With TASK on r²SCAN geometries, we obtain for zinc-blende SiC (3C, F-43m) with 3.12% Sb substitution on the C sublattice (1.5×10²¹ dopants/cm³) (non-SOC calculation, ordered array of neutral impurities, host at its undoped r2SCAN lattice constants) (remark: the same calculation in HSE06 missed its lab check) a computed ΔE<sub>g</sub> on doping (host-like band edges) of -0.595 eV.
With LAK on r²SCAN geometries, we obtain for Ti-doped SnO<sub>2</sub> (P42/mnm, 2.08% of Sn sites substituted, 5.7×10²⁰ cm⁻³) (non-SOC calculation, ordered array of neutral impurities, host at its undoped r2SCAN lattice constants) (remark: the same calculation in HSE06 missed its lab check) a computed ΔE<sub>g</sub> on doping (host-like band edges) of 0.047 eV.